{"formula": "In on Hf's site near the interface of amorphous HfO2 on amorphous InGa3Zn2O8", "case": "5.7 Å into the amorphous HfO2 from interface 2, at a site bonded to 7 O", "xc": "r²SCAN", "remark": "one site in one model; a metastable level in HSE06; the glass itself may hold the carrier; involves a charge at which the stack's own anions bond to each other; not converged with the cell's size; the same calculation in HSE06 missed its lab check", "transition level above valence band of amorphous InGa3Zn2O8 (+1/0) [eV]": 0.50}
{"formula": "regular O atom (as a self-trapping site) near the interface of amorphous Al2O3 on amorphous InGa3Zn2O8", "case": "1.9 Å from interface 2 in a-Al₂O₃, coordinated by 2 Al", "xc": "HSE06", "remark": "one site in one model; the glass itself may hold the carrier; this method missed its lab check", "transition level above valence band of amorphous InGa3Zn2O8 (+2/+1) [eV]": 0.76, "transition level below conduction band of amorphous InGa3Zn2O8 (+2/+1) [eV]": 2.10, "transition level above valence band of amorphous Al2O3 (+2/+1) [eV]": 0.42, "transition level below conduction band of amorphous Al2O3 (+2/+1) [eV]": 5.02, "transition level above valence band of amorphous InGa3Zn2O8 (+1/0) [eV]": 0.86, "transition level below conduction band of amorphous InGa3Zn2O8 (+1/0) [eV]": 2.00}